Computed values

When the titanium interstitial (Ti(i)) in hexagonal BN is calculated with DD-RSH-CAM, the nearest-neighbour Ti–N distance, charge state +2 is 2.29 Å, the nearest-neighbour Ti–N distance, charge state +1 is 2.30 Å, the nearest-neighbour Ti–B distance, charge state 0 is 2.25 Å and the nearest-neighbour Ti–B distance, charge state -1 is 2.25 Å.
We ran r2SCAN on aluminum-site titanium (Ti(Al)) in ordered Ga0.125Al0.875N (Cm) (alloy with ordered site occupancy, 4b crystallographic site with 4 adjacent nitrogen atoms, 1.89 Å away on average) and found that its nearest-neighbour Ti–N distance, charge state +1 is 1.92 Å, its displacement of Ti from the lattice site in charge state +1 is 0.03 Å, its nearest-neighbour Ti–N distance, charge state 0 is 1.96 Å, its displacement of Ti from the lattice site in charge state 0 is 0.10 Å, its nearest-neighbour Ti–N distance, charge state -1 is 2.06 Å and its displacement of Ti from the lattice site in charge state -1 is 0.24 Å.
When the titanium interstitial (Ti(i)) in α-Si3N4 is calculated with DD-RSH-CAM (remark: this charge state isn't settled), the nearest-neighbour Ti–N distance, charge state +3 is 2.21 Å, the nearest-neighbour Ti–N distance, charge state +2 is 2.38 Å, the nearest-neighbour Ti–N distance, charge state +1 is 2.40 Å, the nearest-neighbour Ti–N distance, charge state 0 is 2.37 Å, the nearest-neighbour Ti–N distance, charge state -3 is 2.19 Å and the nearest-neighbour Ti–N distance, charge state -4 is 2.22 Å.
We ran HSE06 on Ti on Al's site in InAl7N8 (Cm) (an ordered alloy, on the 4b site with 4 N neighbours at a mean 1.90 Å) and found that its nearest-neighbour Ti–N distance, charge state +1 is 1.90 Å, its displacement of Ti from the lattice site in charge state +1 is 0.03 Å, its nearest-neighbour Ti–N distance, charge state 0 is 1.98 Å and its displacement of Ti from the lattice site in charge state 0 is 0.08 Å.
When the titanium interstitial (Ti(i)) in ordered Sc0.125Al0.875N (Cm) (alloy with ordered site occupancies) is calculated with r2SCAN (remark: this charge state isn't settled), the nearest-neighbour Ti–N distance, charge state 0 is 2.18 Å.
When interstitial Ti in wurtzite GaN (P63mc) is calculated with r2SCAN, the nearest-neighbour Ti–N distance, charge state +4 is 1.92 Å, the nearest-neighbour Ti–N distance, charge state +3 is 1.85 Å and the nearest-neighbour Ti–N distance, charge state +2 is 2.10 Å.
When the titanium interstitial (Ti(i)) in YAl3N4 (Cm) (alloy with ordered site occupancies) is calculated with HSE06 (remark: this charge state isn't settled), the nearest-neighbour Ti–N distance, charge state +4 is 1.87 Å, the nearest-neighbour Ti–N distance, charge state +3 is 1.90 Å, the nearest-neighbour Ti–N distance, charge state +1 is 2.12 Å, the nearest-neighbour Ti–N distance, charge state -1 is 2.10 Å and the nearest-neighbour Ti–N distance, charge state -3 is 2.09 Å.